Calculated properties

r2SCAN on HSE06 geometries gives a F-for-O substitution complexed with a Li-for-Ga substitution in monoclinic gallium(III) oxide (charge 0, spin 1/2, on the Ga site with 4 O at a mean 1.84 Å and the O site with 3 Ga at a mean 1.91 Å, about C1 symmetry, nucleus: Ga with 4 O at 1.82 to 1.86 Å, 3.31 Å from the atom with the most spin) (remark: the isotropic part lacks core polarization; in a test radical the isotropic part was over 25% off the all-electron value) a gallium-69 contact hyperfine constant of -21.1 MHz and a dipolar hyperfine coupling T(⁶⁹Ga) (A∥ = A_iso + 2T) of 0.61 MHz.